DFT (r2SCAN) run on wurtzite-type GaN with boron substituted on 12.5% of the cation sites, zero stress, single Ga42B6N48 SQS, monodomain state (remark: the same calculation in r2SCAN+rVV10 missed its lab check) finished: 31 component of the piezoelectric strain tensor d = -0.5 pm/V, 15 component of the piezoelectric strain tensor d = -1.6 pm/V
DFT (r2SCAN) run on polar orthorhombic (Pca21) HfO2 with Co on 9.38% of the cation sites and compensating vacancies on 4.69% of the O sites, stress-free, one quasi-random Hf29Co3O61 cell, uniform polarization reversal through the tetragonal structure (remark: not checked against measurements) finished: switching barrier E_b = 22.2 meV per formula unit, energy offset of the reversed-polarization state from the starting state, without dopant migration = 15.6 meV per formula unit, ½ΔP on switching, c-axis component = 41.3 μC cm⁻²
rev-vdW-DF2 run on CH3 on the (111) surface of rhodium precovered with 4.0 CH species per nm², slab area 1.01 × 10⁻¹⁴ cm² per cell (remark: this method missed its lab check on clean surfaces) finished: binding energy to the surface (negative if bound) = -2.04 eV, change in E_ads with respect to the pristine surface (positive = less strongly bound) = 0.09 eV
DFT (LDA) run on rs-Ga0.75Sc0.25N with 16.7 cation% Y, σ = 0, single SQS configuration, Ga28Sc12Y8N48 (remark: the same calculation in r2SCAN+rVV10 missed its lab check) finished: relative energy (wurtzite phase = 0) = 246.3 meV per formula unit
DFT (r2SCAN) run on NiSi [Pnma], MnP-type structure, axes b < a < c, in uniaxial strain normal to (100), lateral lattice held finished: min. phonon freq. (18% tensile strain, small-supercell q-points, excl. Γ acoustic modes, imaginary if < 0) = 1.98 THz
r2SCAN with HSE06 band edges run on ZnInGaO4 [R3m, no. 160], point defect Li_Ga, best-case growth conditions for incorporation, μ_Li = -2.91 eV and μ_Ga = -3.76 eV with the elemental standard states as zero (remark: not checked against measurements) finished: formation energy (charge +2, Fermi level at VBM) = 3.14 eV, formation energy (charge -2, Fermi level at VBM) = 5.77 eV
r2SCAN+rVV10 run on monoclinic (P21/c) ZrO2 with Ba on 3.12% of the cation sites and Ta on 6.25% of the cation sites, stress-free, one quasi-random Zr29Ta2BaO64 cell finished: Ta effective coordination number = 6.7, average bond length l_av of Ta = 2.048 Å, Zr effective coordination number = 6.7, average bond length l_av of Zr = 2.143 Å, Ba effective coordination number = 6.7, average bond length l_av of Ba = 2.485 Å
CCSD(T)//PBE0-D3(BJ) run on gas-phase reaction WCp2H2 + NH3 → WCp2H(NH2) + H2 (remark: not checked against measurements) finished: ΔH_298K for the reaction = 62.1 kJ mol⁻¹
LAK on r2SCAN geometries run on amorphous In-Ga-Zn oxide (In:Ga:Zn = 3:1:1), O atom (bonded to 4 In; 3.01 Å from the defect) at an O vacancy (charge 0; the missing O was bonded to 2 In, 1 Ga and 1 Zn; nearest metals In at 1.4 Å, Ga at 1.7 Å, Zn at 2.5 Å, In at 2.5 Å and In at 3.7 Å) (remark: such values missed their lab check; a learned potential made the glass) finished: oxygen-17 quadrupolar coupling C_Q = -1.61 MHz
r2SCAN+rVV10//rev-vdW-DF2 run on reaction Ru(dmpd)2* + O* → Ru(CH3C(CH2)CHC(CH2)CH2)(dmpd)* + OH* on Ru(10-15), dmpd: 2,4-dimethylpentadienyl (remark: the same calculation in rev-vdW-DF2 missed its lab check; a much lower path may exist) finished: E_act vs. separately adsorbed reactants = 2.24 eV
PBEsol ΔSCF on r2SCAN+rVV10 geometries run on low-cristobalite SiO2 (101) facet terminated by single silanols at 4.9/nm², C atom (in C2H6InO3; bonded to 3 H and In) of the adsorbed product of the step O-InMe2* + O3 → O-InMe(CH2-OOOH)* (earlier: InMe3 binds at O-H and loses Me as CH4), areal coverage of 0.61 per square nanometer (remark: not checked against measurements; the product may have lower forms) finished: C 1s core-electron binding energy shift (ΔCEBE) from C attached to 3 H and one In in gaseous Me3In = 0.02 eV
a collision-limit estimate on ωB97M(2)//PBE0-D3(BJ) run on gas-phase reaction GaMe2(SiH3) → GaMe(SiH3) + Me (remark: not checked against measurements) finished: log10 of the upper limit to the high-pressure-limit rate constant (s⁻¹) at 200 °C = -16.7, log10 of the upper limit to the high-pressure-limit rate constant (s⁻¹) at 300 °C = -10.7, log10 of the upper limit to the high-pressure-limit rate constant (s⁻¹) at 400 °C = -6.4
HSE06 ΔSCF on r2SCAN geometries run on a-In-Ga-O (cation ratio In:Ga = 1:1), O atom (neighbours Ga at 1.90 Å (which has 5 O), In at 2.10 Å (6 O), In at 2.13 Å (5 O), Ga at 2.24 Å (5 O); 3.43 Å from the defect) at an O vacancy holding one H (charge +1; as H on metal; the missing O was bonded to 1 In and 2 Ga; nearest metals Ga at 1.8 Å, In at 2.0 Å, Ga at 2.7 Å, Ga at 3.0 Å and In at 3.2 Å) (remark: not checked against measurements; a learned potential made the glass; without the cell's charged background, about 0.2 eV higher per unit of positive charge) finished: core-electron binding energy shift ΔCEBE of O 1s from the O mean in the defect-free film = -0.05 eV
harmonic transition-state theory on RPBE//rev-vdW-DF2 run on reaction Nb(CH3NCH2)(N(CH3)2)4* → Nb(N(CH3)2)4* + CH3NCH2* on Si-terminated NbSi2(10-12) (remark: the barrier may be far too high, as the path may not begin at the reactant's lowest pose) finished: log10 of the rate constant of the forward reaction in s⁻¹ at 200 °C = 4.1, log10 of the rate constant of the forward reaction in s⁻¹ at 300 °C = 5.7, log10 of the rate constant of the forward reaction in s⁻¹ at 400 °C = 6.8, log10 k_b (s⁻¹ per site, unit coverages) at 300 °C = -4.5
B3LYP-D4/C-PCM with no outer waters run on [WO2Cl(OH)(H2O)2](aq), distorted octahedral structure, 2S + 1 = 1 finished: internuclear distance between the most positively charged H and the O bonded to it = 0.972 Å, zero-point energy = 183.7 kJ mol⁻¹, number of atoms coordinated to W = 6
r2SCAN+rVV10 run on SrTiO3 perovskite with 2 La on Sr sites and 1 strontium vacancy per 4 f.u., lowest arrangement found, stress-free, space group Amm2, pseudocubic axes a ≤ b ≤ c (remark: not checked against measurements; omits the quantum motion that keeps real SrTiO3 non-polar; includes local shifts around the defects) finished: average polar shift of Ti in the a direction = 0.000 Å, average Ti polar off-centering along b = 0.045 Å, c component of the average Ti polar displacement = 0.000 Å
RPBE run on Mo self-diffusion along the Σ3 (110) twist grain boundary in bcc Mo (remark: the same calculation in r2SCAN missed its lab check) finished: E_m(V_Mo) along [1-12] = 0.99 eV, E_m(V_Mo) along [1-1-1] = 0.85 eV, self-interstitial migration barrier along [1-12] (Mo) = 0.13 eV, self-interstitial migration barrier along [1-1-1] (Mo) = 0.20 eV
PBE0-D3(BJ)//ωB97X-D3(BJ) run on gas-phase dissociative ionization e⁻ + Si(OH)(OtBu)2 → Si(OH)(OtBu) + OtBu⁺ (rearranged) + 2 e⁻ (remark: not checked against measurements) finished: thermochemical reaction threshold ΔE(0 K) = 8.84 eV
RPBE//rev-vdW-DF2 run on breakdown of CH3C(CH)O already adsorbed on tungsten (110) into CH3CO* and CH* (remark: not checked against measurements) finished: surface reaction energy ΔE, each adsorbate in its own cell = -0.83 eV
r2SCAN+rVV10 run on bare Al(111), O atom (bonded to Mo, and to Al of the surface; one of 2 alike) of intact adsorbed MoO2Cl2, coverage 0.91 per nm² (remark: partly dissociated, with a bond stretched by over 18%; at best metastable, as a reacted form is lower) finished: d(O–Mo) = 1.86 Å, oxygen–aluminum bond distance to the surface = 1.79 Å, height h above the top non-H atom of the adsorbate-free slab = 2.1 Å
LAK ΔSCF on r2SCAN geometries run on In-Ga-Zn oxide (amorphous, 1:1:4 metal atomic ratio), O atom (neighbours Ga at 1.89 Å (which has 4 O), Zn at 1.96 Å (4 O), Zn at 2.04 Å (4 O), Zn at 2.09 Å (5 O); 2.46 Å from the defect) at an O vacancy (charge +2; the missing O was bonded to 1 In and 3 Zn; nearest metals Zn at 2.0 Å, Zn at 2.3 Å, In at 2.4 Å, Zn at 2.6 Å and Zn at 3.3 Å) (remark: not checked against measurements; a learned potential made the glass; without the cell's charged background, about 0.2 eV higher per unit of positive charge) finished: core-electron binding energy shift ΔCEBE of O 1s from the O mean in the defect-free film = 0.49 eV
HSE06//r2SCAN+rVV10 run on initially bare bixbyite Y2O3(111), after replacing 4.6 O per nm² by 2 Cl each, removal of one surface atom as YCl3(g), 1.94 nm² cell (remark: not checked against measurements; a rebuilt layer, which a real surface needn't reach; an upper bound) finished: energy of removal at the most favourable site found, using surface ligands where any are needed = 3.03 eV
rev-vdW-DF2 run on pseudomorphic V on Zn(0001) (remark: the same calculation in r2SCAN+rVV10 missed its lab check on wetting) finished: ΔE_f (ML 1) per atom vs. unstrained bulk metal, negative for wetting = 1.17 eV, ΔE_f (ML 2) per atom vs. unstrained bulk metal = -0.05 eV, ΔE_f (ML 3) per atom vs. unstrained bulk metal = 0.12 eV, formation energy of the first monolayer per unit area, from the bulk metal and the bare substrate = 3.13 J/m2, energy per atom to bury the first monolayer beneath the top substrate layer = -0.60 eV
HISS run on As dangling bond with mixed Al/Ga/In back bonds (one of each) near the As-terminated In0.5Ga0.5As(001)/Al2O3 interface, at a depth of 1.1 Å in In0.5Ga0.5As, measured from interface 1 between its upper As-terminated (001) face and Al2O3 (remark: one site in one model; the same calculation in HSE06 failed its lab check on Si and SiC) finished: thermodynamic charge-state transition energy (+1/0) from the valence band top of In0.5Ga0.5As = 0.68 eV, thermodynamic charge-state transition energy (0/-1) from the valence band top of In0.5Ga0.5As = 0.77 eV